When a Mg atom (in C5H5Mg; bonded to 5 C, and to 4 Cu of the surface) of reacted MgCp2 (split into C5H5Mg (on Cu) and C5H5 (on Cu)) on clean (100) surface of copper (coverage 0.99 per nm²) is calculated with RPBE ΔSCF on r²SCAN+rVV10 geometries (remark: its lab check passed, but had no case like this; its calibration, in a metal, may not carry over; other products may be lower), the core-level Mg 2p3/2 binding energy (from the Fermi level, calibrated to one measured line) is 49.86 eV. When the reaction AlH(N(CH3)3)* → Al(N(CH3)3)* + H* on Al/Cu-terminated η2-CuAl(001) (axes b < c < a) is calculated with RPBE//rev-vdW-DF2 (remark: this method puts whole depositions too far uphill), the reaction energy (each species adsorbed separately) is 0.10 eV. When one impact of a neutral 35 eV Ar atom on GaN(0001) with 75% of a monolayer of Cl, counted per top Ga atom (incident along the normal, aimed at a point 0.1 Å from the middle of the widest gap between the top atoms, on a line that passes 0.89 Å from Ga 0.1 Å below the top and 0.96 Å from N 0.7 Å below the top, slab at 0 K, depths below the host's highest atom, negative above it) is calculated with r²SCAN molecular dynamics (remark: one trajectory, not a mean), the distance from the projectile to its nearest atom (at 33.3 fs) is 1.54 Å, the distance from the projectile to its nearest atom (at 65 fs) is 2.28 Å, the distance from the projectile to its nearest atom (at 123.8 fs) is 2.67 Å, the distance from the projectile to its nearest atom (at 181.5 fs) is 3.43 Å and the distance from the projectile to its nearest atom (at 219.3 fs) is 4.12 Å. We ran ωB97X-D3(BJ) on the product complex of the gas-phase abstraction Al(CH3CH(CH3)O)(CH3)2 + O → Al(CH3C(CH3)O)(CH3)2 + OH (triplet) and found that its entropy at 298 K and 1 bar relative to the separated reactants is -109.1 J/(mol K), its Al-O distance (additional bond between the two reactants) is 1.71 Å, its Al-O Mayer bond order (additional bond between the two reactants) is 1.20, its total Hirshfeld charge on the first reactant's atoms is 0.42 e and its net spin population on the first reactant's atoms is 1.97. When a surface O atom (bonded to H, O and Hf; accepting an H bond from O; 0.8 Å above the adsorbate-free surface's top heavy atom) beside reacted XeF2 (split into Xe (with no bond to the surface) and 2 × F (on Hf)) on OH-terminated m-HfO2(001) (7.6 bridging OH nm⁻²) (coverage 0.95 per nm²) is calculated with r²SCAN+rVV10 (remark: other products may be lower), the bond length O-H is 0.98 Å, the bond length O-O is 1.47 Å, the bond length O-Hf is 2.34 Å and the hydrogen-bond length from H to its acceptor (accepted from O) is 2.04 Å. We ran r²SCAN+rVV10//rev-vdW-DF2 on the reaction SiHN(CH3)2* → N(CH3)2* + SiH* on Sc/Si-terminated ScSi(010) (axes c < a < b) (remark: the same calculation in rev-vdW-DF2 missed its lab check) and found that its activation barrier from the adsorbed reactant is 0.37 eV. We ran RPBE//rev-vdW-DF2 on the reaction ZrF4* → ZrF3* + F* on Si-terminated ZrSi2(021) (axes c < a < b) (remark: this method puts whole depositions too far uphill) and found that its reaction energy (each species adsorbed separately) is -0.32 eV. We ran r2SCAN on an O atom (bonded to 3 In and 1 Ga; 2.80 Å from the defect) at an O vacancy (charge 0; the missing O was bonded to 2 Ga; nearest metals Ga at 1.6 Å, Ga at 1.7 Å, Ga at 2.6 Å, In at 3.3 Å and In at 3.5 Å) in amorphous In-Ga-O with In:Ga = 1:2 (remark: such values missed their lab check; a learned potential made the glass) and found that its quadrupole coupling C_Q of ¹⁷O is 3.30 MHz and its field-gradient asymmetry η is 0.33.